- *SiF$_{2}$N(CH$_{3}$)$_{2}$ → *N(CH$_{3}$)$_{2}$ + *SiF$_{2}$ on the Si-terminated (110) facet of Mo$_{3}$Si: harmonic transition-state theory on r2SCAN+rVV10//rev-vdW-DF2 (remark: the same calculation in rev-vdW-DF2 missed its lab check on barriers) log10 of the forward rate constant in s⁻¹ (200 °C) 3.9, log10 of the forward rate constant in s⁻¹ (300 °C) 5.6, log10 of the forward rate constant in s⁻¹ (400 °C) 6.8, log10 of the backward rate constant in s⁻¹ (300 °C, per site at unit coverages) 11.0
- gas-phase DEA reaction SnBr$_{4}$ + e⁻ → SnBr$_{3}$⁻ + Br: PBE0-D3(BJ)//ωB97X-D3(BJ) (remark: not checked against measurements) thermochemical threshold energy at 0 K -1.01 eV
- alpha-Al2O3 [R-3c], interstitial Ru, net spin 1 μB at charge +3 and 0 μB at charge +2, in a metastable form at charge +2: DD-r2SCAN mass-weighted displacement ΔQ between the charge states (+3/+2) 1.00 amu^½ Å, largest displacement of an atom between the charge states (+3/+2) 0.07 Å
- MoSi2 [I4/mmm], C11b structure, in compression along [001], other stresses relaxed: PBEsol true compressive stress (at 12% compressive strain) 89.9 GPa, true compressive stress (at 14% compressive strain) 108.6 GPa, true compressive stress (at 16% compressive strain) 127.3 GPa